Simulation summary

Task: estimate the RPBE result for Ni grain-boundary diffusion in fcc Ag along the Σ5 (310)[001] symmetric tilt boundary (remark: the same calculation in r2SCAN missed its lab check).
Answer: Ni_Ag–V_Ag pair migration barrier along [001] 0.55 eV, Ni_Ag–V_Ag pair migration barrier along [1-30] 0.59 eV, activation energy for migration of the Ni interstitial or interstitialcy along [001] 0.60 eV and activation energy for migration of the Ni interstitial or interstitialcy along [1-30] 0.90 eV